The (001) surface of TiAl4 in C2/m (10.2 Å film) was studied in PBEsol (remark: doubtful: it includes the strain energy of another functional's geometry), where its surface formation energy equals 1.4 J/m^2.
Within optB86b-vdW, the TiAg(1 0 0) surface in P4/nmm, tetragonal (4.3 Å film) (remark: doubtful: it includes the strain energy of another functional's geometry) is found to have a surface formation energy of 1.9 J/m^2.
the NiFe(1 0 0) surface in C2/m, monoclinic (4.1 Å film) was studied in r2SCAN (remark: doubtful: it includes the strain energy of another functional's geometry), where its surface formation energy equals 2.0 J/m^2.
the zinc-blende cadmium telluride(1 1 0) surface in F-43m, cubic (11.4 Å film) was studied in PBE+D3(BJ) (remark: doubtful: it includes the strain energy of another functional's geometry), where its surface formation energy equals 0.4 J/m^2.
In the lab, Si (Fd-3m) shows a surface energy of 1.24 J/m² (single crystal, solid-vapour). the beta-tin silicon(0 0 1) surface (4.6 Å film) was studied in LDA (remark: doubtful: it includes the strain energy of another functional's geometry), where its surface formation energy equals 1.1 J/m^2.
Within r2SCAN, the In₃GaTe₂Se₂(1 0 0) surface in C2, monoclinic (8.1 Å film) (remark: doubtful: the cells may differ in a second way, such as a distortion that only some of them made, so their differences needn't come from the stated change) is found to have a surface formation energy of 0.1 J/m^2.
Within PBE, the (100) surface of WTaO4 in P-421m (9.9 Å film) is found to have a surface formation energy of 1.1 J/m^2.
Within MACE-MPA-0 (machine-learned potential), the (0 0 1) surface of reidite (zirconium silicate) (5.3 Å film) is found to have a surface formation energy of 0.8 J/m^2.